Calculated properties

* Cr2Ru3Rh3Zn4 [Pmmm], 1 + 1 superlattice: PBEsol mean bond length at the Ru site for 8-fold coordination 2.558 Å